TaTiMoPd in P4mm, +3% shear strain between [100] and [001] by HSE06 => density of states within about 0.2 eV of the Fermi level 0.479 states/eV per atom, mean Fermi velocity 4.971 10⁵ m/s
Sc₅HfMn₄ in P4/mmm by PBEsol => density of states within about 0.2 eV of the Fermi level 1.509 states/eV per atom, spin polarisation near the Fermi level -61.17 %, shear modulus (Hill average) 33.99 GPa, Young's modulus (Hill average) 89.45 GPa, elastic constant C11 116.0 GPa, elastic constant C12 62.36 GPa